Calculated properties

When AlGa3Zr3 (C2/m) is calculated with DFT-r2SCAN, the Al 3p electron count per atom (filled states) is 2.1 and the centre of gravity of the occupied Al 3p states with respect to the Fermi energy is -3.54 eV. We ran r²SCAN+rVV10 on C18H26Cl2N2 (P-1) and found that its C 2p electron count per atom (filled states) is 2.9, its barycentre of the filled part of the C 2p band referenced to the valence band edge E_v is -4.59 eV, its H 1s electron count per atom (filled states) is 0.7, its barycentre of the filled part of the H 1s band referenced to the valence band edge E_v is -5.22 eV, its N 2p electron count per atom (filled states) is 3.4 and its barycentre of the filled part of the N 2p band referenced to the valence band edge E_v is -6.56 eV. When Na3RhH4 (Cmcm) is calculated with DFT-r2SCAN, the Rh 4d electron count per atom (filled states) is 8.7, the barycentre of the filled part of the Rh 4d band referenced to the valence band edge E_v is -1.22 eV, the H 1s electron count per atom (filled states) is 1.3 and the barycentre of the filled part of the H 1s band referenced to the valence band edge E_v is -3.56 eV. When FeCu5S4 (Pm) is calculated with DFT-r2SCAN, the Cu 3d electron count per atom (filled states) is 9.7, the centre of gravity of the occupied Cu 3d states with respect to the Fermi energy is -2.76 eV, the Fe 3d electron count per atom (filled states) is 6.3, the centre of gravity of the occupied Fe 3d states with respect to the Fermi energy is -4.37 eV, the S 3p electron count per atom (filled states) is 5.0 and the centre of gravity of the occupied S 3p states with respect to the Fermi energy is -5.00 eV.